First-principles data

Cu2Cr3SbSe8 [R-3m], FM configuration
functional: r²SCAN
largest single-site spin moment (m_max): 3.095 Bohr magnetons

Li2MgI4 [Cmmm]
functional: DFT-LDA
enthalpy of formation: -1.56 eV per atom

CoRh3Sb4S4 [R3]
functional: LC-ωPBE
calculated direct gap Eg,dir: 6.164 eV

PtCo3Al4 [P4/mmm]
functional: GGA-PBEsol
softest optical mode frequency at q = 0 (negative if unstable): 69.48 1/cm

Sr3Ga2As4 [C2/c], +1.6% (100) biaxial strain
functional: HSE
volume: 27.7 Å³/atom

KGaPbS4 [I-4]
functional: SevenNet-l3i5 (machine-learned potential)
bulk modulus: 17 GPa

CFN [Imm2], at 3 GPa
functional: B1WC
calculated energy band gap: 7.22 eV

K2N2Cl [C2/m], +0.75% uniaxial deformation along [100]
functional: DFT-LDA
volume: 21.0 Å³/atom